Calculated properties

MgWPd6 (space group P4/mmm), neutral Mg-on-Pd antisite (next to 2 Mg, 8 Pd and 2 W), 32-atom cell, from the pure elements
functional: HSE06
remark: doubtful: it includes the strain energy of another functional's geometry
formation energy: 0.53 eV

AgZn2GaO4 (space group I-42m), neutral Ag vacancy, 32-atom cell, from the pure elements
functional: SevenNet-0+D3(BJ) (machine-learned potential)
formation energy: 0.33 eV

ordered Sc$_{0.4}$Ga$_{0.2}$Al$_{0.4}$N (space group No. 44), neutral aluminum on the scandium site (site 1 of 2), 50-atom cell, from the pure elements
functional: HSE06
formation energy: 0.36 eV

Mg1 S5 Se1 Zn5 (space group No. 8), neutral vacancy on the sulfur sublattice (site 4 of 5), 36-atom cell, from the pure elements
functional: LDA
remark: doubtful: it includes the strain energy of another functional's geometry
formation energy: 4.38 eV

Mn2 O6 Ti1 (space group No. 162), neutral oxygen self-interstitial, 27-atom cell, from the pure elements
functional: r2SCAN+rVV10
remark: not the ground state; doubtful: it includes the strain energy of another functional's geometry
formation energy: 3.32 eV

S3 Se2 Te1 Zn6 (space group No. 156), neutral tellurium on the zinc site (site 4 of 6), 36-atom cell, from the pure elements
functional: r2SCAN
formation energy: 3.95 eV

CaMg5Se6 (space group C2/m), neutral Mg vacancy (site 1 of 3), 36-atom cell, from the pure elements
functional: HSE06
remark: doubtful: it includes the strain energy of another functional's geometry
formation energy: 5.44 eV

Hf1 Ni2 Rh1 (space group No. 123), neutral vacancy on the hafnium sublattice, 32-atom cell, from the pure elements
functional: r2SCAN+rVV10
formation energy: 5.30 eV

Nb1 S5 Te3 W3 (space group No. 156), neutral tungsten on the tellurium site (site 1 of 3), 36-atom cell, from the pure elements
functional: rVV10
formation energy: 3.77 eV

Co1 Pd1 Sb2 (space group No. 164), neutral oxygen in an interstitial position, 36-atom cell, from the pure elements
functional: BEEF-vdW
remark: doubtful: it includes the strain energy of another functional's geometry
formation energy: 0.73 eV

Ta8 W1 (space group No. 139), neutral nitrogen in an interstitial position, 27-atom cell, W-rich
functional: PET-MAD-S 1.6 (machine-learned potential)
formation energy: -2.89 eV

Cu1 Hf5 Zn4 (space group No. 123), neutral vacancy on the hafnium sublattice (site 1 of 3), 40-atom cell, from the pure elements
functional: optB88-vdW
remark: doubtful: it includes the strain energy of another functional's geometry
formation energy: 1.61 eV

Mg1 Pb2 Se4 Sn1 (space group No. 2), neutral vacancy on the selenium sublattice (next to 2 Mg, 3 Pb and 1 Sn), 32-atom cell, from the pure elements
functional: PBEsol
formation energy: 2.35 eV

ordered Mg$_{0.375}$Zn$_{0.625}$O (space group No. 160), neutral vacancy on the zinc sublattice (site 2 of 5), 48-atom cell, from the pure elements
functional: r2SCAN
formation energy: 6.24 eV

Ga1 Ge1 Sb1 (space group No. 164), neutral vacancy on the germanium sublattice, 24-atom cell, from the pure elements
functional: SevenNet-l3i5 (machine-learned potential)
formation energy: 0.96 eV

Cu3 O4 Sr1 (space group No. 123), neutral copper on the strontium site, 32-atom cell, from the pure elements
functional: r2SCAN
remark: doubtful: the cells may be in different spin or electronic states, so their differences needn't come from the stated change
formation energy: 6.03 eV